First-principles data

DFT-r2SCAN run on amorphous InGaZnO4 of low density (5.24 g/cm³), In atom (bonded to 6 O; 3.98 Å from the defect) at interstitial H (charge -1; as a hydroxyl; nearest metals Zn at 2.4 Å, Ga at 2.6 Å, In at 2.6 Å, In at 2.7 Å and Ga at 2.9 Å) (remark: such values missed their lab check, which had only other elements; a learned potential made the glass; metals trap two of the electrons, and in HSE06 such forms are almost never as stable as charge +1) finished: quadrupole coupling constant C_Q of ¹¹⁵In = -274 MHz, asymmetry ηQ of the quadrupole coupling tensor = 0.25
DFT-r2SCAN run on amorphous phase of In-Ga-Zn-O with 10:1:1 cation stoichiometry, In atom (bonded to 5 O; 3.93 Å from the defect) at interstitial H (charge -1; as a hydroxyl; nearest metals Zn at 2.5 Å, In at 2.6 Å, In at 2.6 Å, In at 3.0 Å and In at 3.3 Å) (remark: such values missed their lab check, which had only other elements; a learned potential made the glass; it may ionize in a larger cell; metals trap two of the electrons, and in HSE06 such forms are almost never as stable as charge +1) finished: quadrupole coupling constant C_Q of ¹¹⁵In = 138 MHz, asymmetry ηQ of the quadrupole coupling tensor = 0.60
HSE06 on r²SCAN geometries run on amorphous phase of In-Ga-Zn-O with 2:1:1 cation stoichiometry, In atom (bonded to 5 O and 1 H; to 5 O without the defect; 1.95 Å from the defect) at an O vacancy holding one H (charge -1; as H on metal; the missing O was bonded to 1 In and 2 Ga; nearest metals Ga at 1.9 Å, In at 2.0 Å, Ga at 2.7 Å, Zn at 3.1 Å and Zn at 3.3 Å) (remark: such values missed their lab check, which had only other elements; a learned potential made the glass; it may ionize in a larger cell; metals trap two of the electrons, and in HSE06 such forms are almost never as stable as charge +1) finished: quadrupole coupling constant C_Q of ¹¹⁵In = 163 MHz
DFT-r2SCAN run on amorphous In2O3 (a-In2O3), In atom (bonded to 4 O; to 5 O without the defect; 2.33 Å from the defect) at an O vacancy (charge 0; the missing O was bonded to 3 In; nearest metals In at 1.7 Å, In at 2.1 Å, In at 2.3 Å, In at 3.3 Å and In at 4.0 Å) (remark: such values missed their lab check, which had only other elements; a learned potential made the glass; the structure isn't a minimum in HSE06; it may ionize in a larger cell) finished: quadrupole coupling constant C_Q of ¹¹⁵In = 233 MHz, asymmetry ηQ of the quadrupole coupling tensor = 0.68